| crystal | symmetry | case | functional | electron affinity [eV] |
|---|---|---|---|---|
| HfSSe | C2/m | sheet, 1 layer | HSE06@PBE | 4.81 |
| cadmium diarsenate (Cd2As2O7) | - | (110)-oriented film, ca. 11 Å thick, outermost oxygen exchanged for selenium | rev-vdW-DF2 | 4.85 |